Al4GaNP4 in Imm2, No. 44 (-2% uniaxial deformation along [001]) was studied in PET-OMat-S (machine-learned potential), where its ΔE vs. the undeformed cell equals 1.909 meV per atom and its uniaxial tensile stress (negative in compression) equals -1.619 GPa.
Ta2SiSeTe in P3m1, No. 156 (-1% uniaxial deformation along [1-100]) was studied in r2SCAN+D3(BJ), where its density of states N(E) averaged over approximately EF ± 0.2 eV equals 0.249 states/eV per atom, its ΔE vs. the undeformed cell equals 0.968 meV per atom and its uniaxial tensile stress (negative in compression) equals -1.458 GPa.
CoPtPdCu in F-43m, No. 216 was studied in DFT-r2SCAN, where its net magnetization equals 0.66 μB per atom.
Sr2OsZnO6 in C2/m was studied in SOGGA, where its theoretical bandgap energy equals 0.00 eV.
Within DFT-PBEsol, SrLiTeF in P4/nmm is found to have a C33 of 56.49 GPa, a C44 of 30.58 GPa, a ν_VRH of 0.248, a longitudinal wave velocity of the polycrystalline aggregate of 4.057 km/s, a speed of sound (shear waves, polycrystal) of 2.348 km/s and a θD from elastic constants of 279.4 K.
Within DFT-r2SCAN, Rb2SiH6 in Fm-3m, No. 225 (in the Cs2SiH6 lattice) is found to have a Hill shear modulus of 7.67 GPa, a VRH Young's modulus of 17.81 GPa, a C11 of 20.27 GPa, a C12 of 2.97 GPa and a C44 of 7.09 GPa.
AlPb2TaO6 in I4/m (at 6 GPa) was studied in mTASK, where its theoretical smallest direct gap equals 4.232 eV.
Cu5Zn4In in P4/mmm, No. 123 (-0.8% uniaxial deformation along [110]) was studied in DFT-HSE06, where its theoretical bandgap energy equals 0.00 eV.
TaWTiS6 in Cm, No. 8 was studied in r2SCAN+D3(BJ), where its avg. NN distance at the Ti site (6 neighbors) equals 2.435 angstrom.
Within DFT-HSE06, Zr2Hf2S7Se in Cm, No. 8 is found to have a theoretical smallest direct gap of 1.147 eV.
calcium iridate (CaIrO3) in P6322, No. 182 was studied in DFT (LDA), where its density of states N(E) averaged over approximately EF ± 0.2 eV equals 0.536 states/eV per atom.
Within DFT-r2SCAN, LuCo in Cmcm, No. 63 is found to have a density of states N(E) averaged over approximately EF ± 0.2 eV of 0.899 states/eV per atom and an avg. Fermi velocity vF of 1.876 10⁵ m/s.
Co2Pt4AuNi in P4mm, No. 99 was studied in PET-OMat-S (machine-learned potential), where its lowest optical-branch frequency at the BZ center (negative for an imaginary mode) equals 42.18 1/cm.
Within PET-MAD-S 1.6 (machine-learned potential), TaNbN2 in P3m1, No. 156 (remark: without LO-TO splitting) is found to have a highest-frequency Γ mode without LO–TO splitting of 685 1/cm.
Zr2PtNi3Si4 in P-4m2, No. 115 was studied in DFT-HSE06, where its C33 equals 310.1 GPa, its C44 equals 98.29 GPa, its ν_VRH equals 0.322, its longitudinal wave velocity of the polycrystalline aggregate equals 6.118 km/s, its speed of sound (shear waves, polycrystal) equals 3.137 km/s and its θD from elastic constants equals 434.0 K.
Within r2SCAN+D3(BJ), C7H8Se in P21, No. 4 (external pressure of 1 GPa) is found to have a lattice parameter b of 4.734 angstrom, a c lattice constant of 12.30 angstrom, a crystal density of 1.821 g/cm3, a mean nearest-neighbour distance of 1.152 angstrom, a min. H–1NN distance of 1.080 angstrom and a maximum first-shell H–neighbour separation r_max of 1.475 angstrom.
Li2HgSiS2Se2 in Fmm2 was studied in PBE0, where its theoretical bandgap energy equals 3.00 eV.
Within PET-OMat-S (machine-learned potential), TaVAu4Ni2 in C222 is found to have a compression modulus of 170 GPa.
Within DFT-PBEsol, HfNb2Si2C5 in R3m, No. 160 ((0001) plane strained biaxially by -4.5%) is found to have a density of states N(E) averaged over approximately EF ± 0.2 eV of 0.444 states/eV per atom, a ΔE vs. the undeformed cell of 65.07 meV per atom and an avg. in-plane stress (+ = tension) of -19.08 GPa.
Within DFT-PBEsol, FePt2Ni in Pmmm is found to have a density of states N(E) averaged over approximately EF ± 0.2 eV of 1.142 states/eV per atom, an avg. Fermi velocity vF of 2.996 10⁵ m/s, a spin polarization near EF of -25.87 %, a maximum atom-resolved spin moment of 2.934 μB, an E_MCA (positive: easy axis, negative: easy plane) of -0.492 meV per atom and a Ku of -6.009 MJ/m³.
Ni5Cu7 in P3m1, No. 156 ((0001) plane strained biaxially by -1.2%) was studied in DFT-PBEsol, where its lattice strain perpendicular to the (0001) planes equals 0.787 %.
Pd8Te in I4/mmm, No. 139 (+0.75% uniaxial deformation along [110]) was studied in DFT-r2SCAN, where its average transverse strain equals -0.357 %.
Within DFT-PBEsol, Cu2HgGeSeTe3 in Cm, No. 8 is found to have a heat of formation of -0.12 eV atom⁻¹.
Pb4SSe3 in C2/m was studied in TASK (remark: doubtful), where its electron effective mass m* equals 0.19 m₀.